TaMgLaCaO₆ (Pc, No. 7), (110) face by DFT-r2SCAN -> surface energy γ 1.45 J/m2
BaThN2 (R-3m), (10-11) surface by DFT-r2SCAN -> surface energy γ 0.79 J/m2
Mo₂GdSbO₉ (C2/c, No. 15) by r²SCAN+U -> calculated direct band gap 3.50 eV
NdVO3 (P21/m) by r²SCAN+U (remark: 4f moments left out) -> maximum atomic magnetic moment μ_max 1.49 μB, spontaneous magnetization 0.00 T, energy by which FM order is favored over the best competing order -17 meV per magnetic atom
SnSb₂Te₃ (P-3m1, No. 164) by vdW-DF-cx -> net spin moment 0.00 μ_B/atom
Nb₄LaO₆ (P4/mmm, No. 123) by PBEsol+DMFT at 600 K -> proportion of states on the magnetic ions at the poorer edge of the DMFT band gap, defined as 0 if the gap is absent or set by a broad band 0.00 %
Cd₃Ni (P4₂/mnm, No. 136), (212) face, ISPIN = 1 by DFT-r2SCAN -> surface energy γ 0.94 J/m2
Co₂B (I4/mcm, No. 140) by r²SCAN+DMFT at 600 K with a fixed double counting, paramagnetic -> DMFT gap in the paramagnetic phase 0.0 eV; vs measured: band gap 0 eV (a metal, no gap)